Computed values

Crystal, System, Functional, Remark, Result
"amorphous multicomponent oxide with In, Ga and Zn cations in a mole ratio of 1:1:2", "O atom (neighbours Zn at 2.01 Å (which has 4 O), In at 2.08 Å (4 O), In at 2.19 Å (6 O), In at 2.20 Å (6 O); 4.0 Å from the defect) at an O vacancy holding one H (charge 0; as H on metal; the missing O was bonded to 1 In and 2 Zn; nearest metals Zn at 1.8 Å, Zn at 2.2 Å, Zn at 2.8 Å, In at 3.0 Å and Zn at 3.3 Å)", DFT-r2SCAN, a learned potential made the glass; it may ionize in a larger cell; this form is never the stable one in HSE06, l = 0 component of the spin population in the atom's PAW augmentation sphere 0.009 electrons; l = 1 projected spin population in the atom's PAW augmentation sphere 0.051 electrons
"amorphous multicomponent oxide with In, Ga and Zn cations in a mole ratio of 1:2:1", "In atom (neighbours O at 2.10, 2.10, 2.15, 2.29 and 2.52 Å; nearest metal Ga at 2.90 Å; 4.45 Å from the defect) at an O vacancy holding one H (charge 0; as H on metal; the missing O was bonded to 1 In, 1 Ga and 1 Zn; nearest metals In at 2.0 Å, Zn at 2.1 Å, Ga at 2.5 Å, Ga at 3.2 Å and Zn at 3.5 Å)", DFT-r2SCAN, a learned potential made the glass; this form is never the stable one in HSE06, l = 0 component of the spin population in the atom's PAW augmentation sphere 0.042 electrons; l = 1 projected spin population in the atom's PAW augmentation sphere 0.045 electrons; d-projected spin population within the atomic PAW sphere 0.013 electrons
"amorphous multicomponent oxide with In, Ga and Zn cations in a mole ratio of 2:3:1", "O atom (neighbours Ga at 1.90 Å (which has 3 O), Ga at 1.96 Å (5 O), In at 2.13 Å (5 O); 2.66 Å from the defect) at an O vacancy holding two H (charge +1; as H2; the missing O was bonded to 1 In, 2 Ga and 1 Zn; nearest metals Ga at 2.1 Å, Ga at 2.3 Å, In at 2.4 Å, Zn at 2.8 Å and Ga at 3.4 Å)", DFT-r2SCAN, a learned potential made the glass; this form is never the stable one in HSE06, l = 0 component of the spin population in the atom's PAW augmentation sphere 0.006 electrons; l = 1 projected spin population in the atom's PAW augmentation sphere 0.047 electrons
amorphous InGaZnO₄, "O atom (neighbours Ga at 1.93 Å (which has 5 O), In at 2.22 Å (5 O), In at 2.27 Å (4 O), In at 2.34 Å (6 O); 2.65 Å from the defect) at an O vacancy (charge +1; the missing O was bonded to 1 In and 3 Zn; nearest metals Zn at 2.0 Å, In at 2.1 Å, Zn at 2.2 Å, Zn at 2.5 Å and Zn at 3.4 Å)", DFT-r2SCAN, a learned potential made the glass; it may ionize in a larger cell; this form is never the stable one in HSE06, l = 0 component of the spin population in the atom's PAW augmentation sphere 0.009 electrons; l = 1 projected spin population in the atom's PAW augmentation sphere 0.047 electrons
amorphous Ga-Zn-O with Ga:Zn = 2:1, "H atom (neighbours Zn at 1.68 Å (which has 3 O); nearest O at 2.55 and 2.87 Å) with the most spin in its sphere at interstitial H (charge 0; as H on metal; nearest metals Zn at 1.7 Å, Zn at 2.8 Å, Ga at 3.2 Å, Ga at 3.3 Å and Ga at 3.4 Å)", LAK on r²SCAN geometries, a learned potential made the glass; this form is never the stable one in HSE06, l = 0 component of the spin population in the atom's PAW augmentation sphere 0.251 electrons
amorphous In-Ga-Zn oxide (In:Ga:Zn = 1:3:6), "Zn atom (neighbours O at 1.90, 1.96 and 1.99 Å; nearest metal Zn at 2.64 Å; 1.96 Å from the defect) at an O vacancy (charge +1; the missing O was bonded to 4 Zn; nearest metals Zn at 1.9 Å, Zn at 2.0 Å, Zn at 2.8 Å, Zn at 2.9 Å and Zn at 3.2 Å)", LAK on r²SCAN geometries, a learned potential made the glass; this form is never the stable one in HSE06, l = 0 component of the spin population in the atom's PAW augmentation sphere 0.054 electrons; l = 1 projected spin population in the atom's PAW augmentation sphere 0.050 electrons; d-projected spin population within the atomic PAW sphere 0.009 electrons
"amorphous multicomponent oxide with In, Ga and Zn cations in a mole ratio of 5:1:6", "In atom (neighbours O at 2.09, 2.14, 2.19, 2.22, 2.23 and 2.25 Å; nearest metal Zn at 3.00 Å; 5.55 Å from the defect) at an O vacancy (charge +1; the missing O was bonded to 2 In and 2 Zn; nearest metals Zn at 2.0 Å, In at 2.0 Å, In at 2.1 Å, Zn at 2.2 Å and Zn at 3.1 Å)", LAK on r²SCAN geometries, a learned potential made the glass; it may ionize in a larger cell; this form is never the stable one in HSE06, l = 0 component of the spin population in the atom's PAW augmentation sphere 0.002 electrons; l = 1 projected spin population in the atom's PAW augmentation sphere 0.001 electrons; d-projected spin population within the atomic PAW sphere 0.000 electrons
amorphous In-Ga-Zn oxide (In:Ga:Zn = 1:3:2), "H atom (neighbours Ga at 1.55 Å (which has 3 O); nearest O at 2.58 and 2.84 Å) at an O vacancy holding one H (charge 0; as H on metal; the missing O was bonded to 3 Ga; nearest metals Ga at 1.7 Å, Ga at 2.0 Å, Ga at 2.1 Å, Ga at 3.4 Å and Ga at 3.6 Å)", LAK on r²SCAN geometries, a learned potential made the glass; this form is never the stable one in HSE06, l = 0 component of the spin population in the atom's PAW augmentation sphere 0.014 electrons
"amorphous multicomponent oxide with In, Ga and Zn cations in a mole ratio of 4:2:3", "Ga atom (neighbours O at 1.84, 1.85 and 1.85 Å; nearest metal Zn at 3.01 Å; 1.9 Å from the defect) with the most spin in its sphere at an O vacancy (charge +1; the missing O was bonded to 1 In, 1 Ga and 2 Zn; nearest metals Ga at 1.9 Å, Zn at 2.2 Å, Zn at 2.2 Å, In at 2.9 Å and Ga at 3.2 Å)", LAK on r²SCAN geometries, a learned potential made the glass; this form is never the stable one in HSE06, l = 0 component of the spin population in the atom's PAW augmentation sphere 0.068 electrons; l = 1 projected spin population in the atom's PAW augmentation sphere 0.089 electrons; d-projected spin population within the atomic PAW sphere 0.007 electrons
amorphous Ga-Zn-O with Ga:Zn = 1:5, "O atom (neighbours Ga at 1.85 Å (which has 3 O), Ga at 1.88 Å (4 O), Zn at 1.93 Å (4 O); 3.45 Å from the defect) at an O vacancy (charge +1; the missing O was bonded to 1 Ga and 2 Zn; nearest metals Ga at 1.8 Å, Zn at 2.0 Å, Zn at 2.7 Å, Zn at 2.8 Å and Zn at 2.8 Å)", DFT-r2SCAN, a learned potential made the glass; this form is never the stable one in HSE06, l = 0 component of the spin population in the atom's PAW augmentation sphere 0.004 electrons; l = 1 projected spin population in the atom's PAW augmentation sphere 0.045 electrons
amorphous Ga-Zn-O with Ga:Zn = 1:1, "Zn atom (neighbours O at 1.86, 1.92 and 1.96 Å; H at 1.77 Å; nearest metal Zn at 3.06 Å; 1.77 Å from the defect) at interstitial H (charge 0; as H on metal; nearest metals Zn at 1.8 Å, Zn at 1.9 Å, Zn at 3.0 Å, Ga at 3.2 Å and Zn at 3.3 Å)", DFT-r2SCAN, a learned potential made the glass; the structure isn't a minimum in HSE06; this form is never the stable one in HSE06, l = 0 component of the spin population in the atom's PAW augmentation sphere -0.008 electrons; l = 1 projected spin population in the atom's PAW augmentation sphere 0.019 electrons; d-projected spin population within the atomic PAW sphere 0.064 electrons
"amorphous multicomponent oxide with In, Ga and Zn cations in a mole ratio of 5:1:3", "Ga atom (neighbours O at 1.82, 1.86 and 1.87 Å; nearest metal Zn at 2.63 Å; 1.84 Å from the defect) with the most spin in its sphere at an O vacancy (charge +1; the missing O was bonded to 2 In, 1 Ga and 1 Zn; nearest metals Ga at 1.8 Å, Zn at 2.0 Å, In at 2.5 Å, In at 3.0 Å and Ga at 3.5 Å)", LAK on r²SCAN geometries, a learned potential made the glass; this form is never the stable one in HSE06, l = 0 component of the spin population in the atom's PAW augmentation sphere 0.074 electrons; l = 1 projected spin population in the atom's PAW augmentation sphere 0.110 electrons; d-projected spin population within the atomic PAW sphere 0.007 electrons
"amorphous multicomponent oxide with In, Ga and Zn cations in a mole ratio of 1:1:4", "In atom (neighbours O at 2.03, 2.03, 2.08 and 2.12 Å; nearest metal Zn at 3.13 Å; 2.14 Å from the defect) at an O vacancy (charge +1; the missing O was bonded to 1 In and 3 Zn; nearest metals Zn at 1.7 Å, Zn at 1.9 Å, In at 2.1 Å, Zn at 2.5 Å and Ga at 3.6 Å)", LAK on r²SCAN geometries, a learned potential made the glass; it may ionize in a larger cell; this form is never the stable one in HSE06, l = 0 component of the spin population in the atom's PAW augmentation sphere 0.011 electrons; l = 1 projected spin population in the atom's PAW augmentation sphere 0.012 electrons; d-projected spin population within the atomic PAW sphere 0.010 electrons
amorphous In-Ga-O with In:Ga = 1:2, "In atom (neighbours O at 2.06, 2.10, 2.14, 2.15 and 2.16 Å; nearest metal Ga at 3.13 Å; 3.86 Å from the defect) at an O vacancy (charge +1; the missing O was bonded to 1 In and 2 Ga; nearest metals In at 2.1 Å, Ga at 2.3 Å, Ga at 2.4 Å, In at 3.1 Å and Ga at 3.5 Å)", HSE06 on r²SCAN geometries, a learned potential made the glass; this form is never the stable one in HSE06, l = 0 component of the spin population in the atom's PAW augmentation sphere 0.002 electrons; l = 1 projected spin population in the atom's PAW augmentation sphere 0.000 electrons; d-projected spin population within the atomic PAW sphere 0.000 electrons
"amorphous multicomponent oxide with In, Ga and Zn cations in a mole ratio of 1:4:1", "In atom (neighbours O at 2.08, 2.21, 2.25, 2.27 and 2.30 Å; nearest metal Ga at 2.76 Å; 2.13 Å from the defect) with the most spin in its sphere at an O vacancy (charge +1; the missing O was bonded to 1 In, 2 Ga and 1 Zn; nearest metals In at 2.1 Å, Ga at 2.4 Å, Zn at 2.6 Å, Ga at 2.8 Å and Zn at 3.2 Å)", HSE06 on r²SCAN geometries, a learned potential made the glass; this form is never the stable one in HSE06, l = 0 component of the spin population in the atom's PAW augmentation sphere 0.139 electrons; l = 1 projected spin population in the atom's PAW augmentation sphere 0.081 electrons; d-projected spin population within the atomic PAW sphere 0.010 electrons
amorphous Ga₂O₃, "O atom (neighbours Ga at 1.87 Å (which has 4 O), Ga at 1.88 Å (5 O), Ga at 2.02 Å (5 O); 2.95 Å from the defect) at an O vacancy holding one H (charge 0; as H on metal; the missing O was bonded to 3 Ga; nearest metals Ga at 1.9 Å, Ga at 2.0 Å, Ga at 3.0 Å, Ga at 3.0 Å and Ga at 3.0 Å)", HSE06 on r²SCAN geometries, a learned potential made the glass; this form is never the stable one in HSE06, l = 0 component of the spin population in the atom's PAW augmentation sphere 0.006 electrons; l = 1 projected spin population in the atom's PAW augmentation sphere 0.055 electrons
"amorphous multicomponent oxide with In, Ga and Zn cations in a mole ratio of 4:1:1", "In atom (neighbours O at 2.10, 2.12, 2.12, 2.26 and 2.32 Å; nearest metal In at 3.17 Å; 2.23 Å from the defect) with the most spin in its sphere at an O vacancy (charge +1; the missing O was bonded to 4 In; nearest metals In at 2.2 Å, In at 2.2 Å, In at 2.3 Å, In at 2.7 Å and In at 3.8 Å)", HSE06 on r²SCAN geometries, a learned potential made the glass; it may ionize in a larger cell; this form is never the stable one in HSE06, l = 0 component of the spin population in the atom's PAW augmentation sphere 0.060 electrons; l = 1 projected spin population in the atom's PAW augmentation sphere 0.031 electrons; d-projected spin population within the atomic PAW sphere 0.007 electrons
amorphous In-Zn oxide (In:Zn = 1:5), "In atom (neighbours O at 2.07, 2.08, 2.10 and 2.26 Å; nearest metal Zn at 2.98 Å; 2.16 Å from the defect) at an O vacancy (charge +1; the missing O was bonded to 3 In; nearest metals In at 1.9 Å, In at 2.2 Å, In at 2.9 Å, Zn at 3.1 Å and Zn at 3.2 Å)", HSE06 on r²SCAN geometries, a learned potential made the glass; it may ionize in a larger cell; this form is never the stable one in HSE06, l = 0 component of the spin population in the atom's PAW augmentation sphere 0.041 electrons; l = 1 projected spin population in the atom's PAW augmentation sphere 0.041 electrons; d-projected spin population within the atomic PAW sphere 0.013 electrons
"amorphous multicomponent oxide with In, Ga and Zn cations in a mole ratio of 3:2:1", "H atom (neighbours In at 2.45 Å (which has 4 O); nearest O at 2.40 and 2.61 Å; H at 0.766 Å) at an O vacancy holding two H (charge +1; as H2; the missing O was bonded to 2 In, 1 Ga and 1 Zn; nearest metals Ga at 2.0 Å, Zn at 2.6 Å, In at 2.8 Å, In at 3.1 Å and In at 3.6 Å)", DFT-r2SCAN, a learned potential made the glass; it may ionize in a larger cell; this form is never the stable one in HSE06, l = 0 component of the spin population in the atom's PAW augmentation sphere 0.033 electrons
amorphous Ga-Zn-O with Ga:Zn = 5:1, "H atom (neighbours Ga at 1.67 Å (which has 4 O), Ga at 1.94 Å (4 O); nearest O at 2.43 and 2.52 Å) at an O vacancy holding two H (charge +1; as one H on metal and a hydroxyl; the missing O was bonded to 3 Ga; nearest metals Ga at 1.8 Å, Ga at 1.9 Å, Ga at 2.3 Å, Zn at 2.8 Å and Ga at 3.0 Å)", HSE06 on r²SCAN geometries, a learned potential made the glass; this form is never the stable one in HSE06, l = 0 component of the spin population in the atom's PAW augmentation sphere 0.005 electrons
"amorphous multicomponent oxide with In, Ga and Zn cations in a mole ratio of 2:1:3", "Zn atom (neighbours O at 1.85, 1.93 and 1.99 Å; nearest metal Zn at 2.96 Å; 1.96 Å from the defect) at an O vacancy (charge +1; the missing O was bonded to 1 Ga and 2 Zn; nearest metals Ga at 1.7 Å, Zn at 2.0 Å, Zn at 2.1 Å, Zn at 3.0 Å and Ga at 3.5 Å)", DFT-r2SCAN, a learned potential made the glass; this form is never the stable one in HSE06, l = 0 component of the spin population in the atom's PAW augmentation sphere 0.009 electrons; l = 1 projected spin population in the atom's PAW augmentation sphere 0.015 electrons; d-projected spin population within the atomic PAW sphere 0.008 electrons
amorphous In-Ga-O with In:Ga = 2:1, "In atom (neighbours O at 2.11, 2.15, 2.18, 2.20 and 2.21 Å; nearest metal In at 3.13 Å; 2.14 Å from the defect) at an O vacancy (charge +1; the missing O was bonded to 3 In and 1 Ga; nearest metals In at 1.9 Å, In at 2.1 Å, Ga at 2.2 Å, In at 2.7 Å and Ga at 3.3 Å)", LAK on r²SCAN geometries, a learned potential made the glass; this form is never the stable one in HSE06, l = 0 component of the spin population in the atom's PAW augmentation sphere 0.027 electrons; l = 1 projected spin population in the atom's PAW augmentation sphere 0.033 electrons; d-projected spin population within the atomic PAW sphere 0.013 electrons
"amorphous multicomponent oxide with In, Ga and Zn cations in a mole ratio of 3:1:2", "In atom (neighbours O at 2.06, 2.10, 2.13 and 2.19 Å; nearest metal Ga at 2.78 Å; 1.98 Å from the defect) at an O vacancy (charge +1; the missing O was bonded to 1 In, 1 Ga and 2 Zn; nearest metals Ga at 1.8 Å, In at 2.0 Å, Zn at 2.6 Å, Zn at 2.8 Å and Zn at 2.9 Å)", LAK on r²SCAN geometries, a learned potential made the glass; the structure isn't a minimum in HSE06; this form is never the stable one in HSE06, l = 0 component of the spin population in the atom's PAW augmentation sphere 0.028 electrons; l = 1 projected spin population in the atom's PAW augmentation sphere 0.047 electrons; d-projected spin population within the atomic PAW sphere 0.020 electrons
amorphous Ga-Zn-O with Ga:Zn = 1:2, "O atom (neighbours Ga at 1.84 Å (which has 3 O), Zn at 1.88 Å (4 O), Zn at 1.88 Å (4 O); 3.22 Å from the defect) at an O vacancy holding one H (charge 0; as H on metal; the missing O was bonded to 3 Ga; nearest metals Ga at 1.7 Å, Ga at 1.9 Å, Ga at 2.1 Å, Zn at 2.6 Å and Zn at 3.4 Å)", DFT-r2SCAN, a learned potential made the glass; it may ionize in a larger cell; this form is never the stable one in HSE06, l = 0 component of the spin population in the atom's PAW augmentation sphere 0.006 electrons; l = 1 projected spin population in the atom's PAW augmentation sphere 0.055 electrons